Computed values

At the transition-state theory on r2SCAN+rVV10 level, the reaction Si-C + CH3OH → Si-OCH3 + H-C of one molecule with one Si-C bond in hydrogenated a-SiC containing 42 atom % H (Si40C44H60 supercell) (at one 1.88 Å bond picked as typical, with the attacked Si bonded to 3 C and 1 Si, and the leaving C to 2 H and 2 Si at angles of 101°, 113° and 116° to the bond) (remark: not checked against measurements; the glass is a bond-switching model; no tunnelling or back reaction) shows a decadic logarithm of the kinetic prefactor in s⁻¹ with the zero-point vibrational term at 900 °C of 12.5.